First-principles data

rev-vdW-DF2 with HSE06 band edges run on monoclinic tungsten trioxide (space group P21/c), tin-for-tungsten substitution (Sn_W), Δμi = 0 for all elements, relative to the elemental phases (remark: not checked against measurements) finished: defect formation energy at mid-gap = 5.67 eV, most stable charge state with the Fermi level at midgap = -2 e
r2SCAN with HSE06 band edges run on ferroelectric lithium tantalate, hafnium-for-lithium substitution (Hf_Li), Δμi = 0 for all elements, relative to the elemental phases (remark: not checked against measurements) finished: defect formation energy at mid-gap = -4.68 eV, most stable charge state with the Fermi level at midgap = 3 e
r2SCAN with HSE06 band edges run on sapphire (alumina), interstitial hydrogen atom (H_i), Δμi = 0 for all elements, relative to the elemental phases (remark: not checked against measurements) finished: defect formation energy at mid-gap = 1.77 eV, most stable charge state with the Fermi level at midgap = 1 e
r2SCAN with HSE06 band edges run on zinc blende boron phosphide, indium-for-boron substitution (In_B), Δμi = 0 for all elements, relative to the elemental phases (remark: not converged with the cell's size; not checked against measurements) finished: defect formation energy at mid-gap = 4.63 eV, most stable charge state with the Fermi level at midgap = 0.00 e
rev-vdW-DF2 with HSE06 band edges run on monoclinic ordered Ga0.125Al0.875N (space group Cm), chromium-for-aluminum substitution (Cr_Al), ordered alloy, 4b site with 4 N nearest neighbors at an average distance of 1.89 Å, chemical potentials set to those of the pure elements (remark: not checked against measurements) finished: defect formation energy at mid-gap = 3.22 eV, most stable charge state with the Fermi level at midgap = 1 e
r2SCAN with HSE06 band edges run on monoclinic HfO2 (space group P21/c), interstitial Fe, in the growth that favours it most, with chemical potentials relative to the elements of 0 eV for Fe (remark: a lower state may be missing; not checked against measurements) finished: defect formation energy at mid-gap = 2.30 eV
rev-vdW-DF2 with HSE06 band edges run on rutile tin dioxide, interstitial manganese atom (Mn_i), Δμi = 0 for all elements, relative to the elemental phases (remark: a lower state may be missing; an unsure finite-size correction; not checked against measurements) finished: defect formation energy at mid-gap = -1.58 eV, most stable charge state with the Fermi level at midgap = 3 e
HSE run on zinc blende Ge0.5Si0.5 (space group F-43m), rhenium-for-silicon substitution (Re_Si), Δμi = 0 for all elements, relative to the elemental phases (remark: a hybrid suits this metal reservoir poorly; not checked against measurements) finished: defect formation energy at mid-gap = 3.30 eV, most stable charge state with the Fermi level at midgap = -1 e, E_f(q = +1, EF = E_VBM) = 3.37 eV, E_f(q = 0, EF = E_VBM) = 3.43 eV, E_f(q = -1, EF = E_VBM) = 3.84 eV
r2SCAN+rVV10 with HSE06 band edges run on ZB indium arsenide, hydrogen-for-arsenic substitution (H_As), Δμi = 0 for all elements, relative to the elemental phases (remark: a lower state may be missing; not checked against measurements) finished: defect formation energy at mid-gap = 2.45 eV, most stable charge state with the Fermi level at midgap = 2 e
r2SCAN with HSE06 band edges run on triclinic ordered Hf0.5Zr0.5O2 (space group P-1), copper-for-zirconium substitution (Cu_Zr), ordered alloy, chemical potentials referenced to the elemental phases (remark: not checked against measurements) finished: defect formation energy at mid-gap = 9.65 eV, most stable charge state with the Fermi level at midgap = -2 e
HSE run on cubic yttrium oxide, silver-for-yttrium substitution (Ag_Y), Wyckoff site 8a, coordination number 6 with O ligands, mean distance 2.28 Å, each chemical potential equal to the energy per atom of the pure element (remark: a hybrid suits this metal reservoir poorly; not checked against measurements) finished: defect formation energy at mid-gap = 9.45 eV, most stable charge state with the Fermi level at midgap = -2 e, E_f(q = +2, EF = E_VBM) = 9.40 eV, E_f(q = +1, EF = E_VBM) = 9.99 eV, E_f(q = 0, EF = E_VBM) = 11.00 eV, E_f(q = -1, EF = E_VBM) = 12.72 eV
HSE run on cubic ordered In0.75Al0.25As (space group P-43m), carbon-for-aluminum substitution (C_Al), ordered alloy, chemical potentials referenced to the elemental phases (remark: not checked against measurements) finished: defect formation energy at mid-gap = 5.33 eV, most stable charge state with the Fermi level at midgap = 1 e, E_f(q = +1, EF = E_VBM) = 4.81 eV
rev-vdW-DF2 with HSE06 band edges run on α-silicon nitride (space group P31c), cerium-for-silicon substitution (Ce_Si), Wyckoff 6c, CN = 4 (N), d_avg = 1.74 Å, μi = μi(elemental phase) (remark: not converged with the cell's size; not checked against measurements) finished: defect formation energy at mid-gap = 2.85 eV, most stable charge state with the Fermi level at midgap = -1 e
rev-vdW-DF2 with HSE06 band edges run on alpha-Ga2O3 (space group R-3c), N on O's site, with the pure elements as reservoirs (remark: not checked against measurements) finished: defect formation energy at mid-gap = 4.84 eV, most stable charge state with the Fermi level at midgap = -1 e
HSE run on rhombohedral molybdenum disulfide, interstitial tantalum atom (Ta_i), Δμi = 0 for all elements, relative to the elemental phases (remark: a lower state may be missing; a hybrid suits this metal reservoir poorly; not checked against measurements) finished: defect formation energy at mid-gap = 2.94 eV, most stable charge state with the Fermi level at midgap = 2 e, E_f(q = +3, EF = E_VBM) = 1.16 eV, E_f(q = +2, EF = E_VBM) = 1.60 eV, E_f(q = +1, EF = E_VBM) = 2.33 eV, E_f(q = 0, EF = E_VBM) = 3.51 eV
r2SCAN with HSE06 band edges run on alpha-tellurium dioxide (space group P41212), interstitial fluorine atom (F_i), Δμi = 0 for all elements, relative to the elemental phases (remark: a lower state may be missing; not checked against measurements) finished: defect formation energy at mid-gap = -1.34 eV, most stable charge state with the Fermi level at midgap = -1 e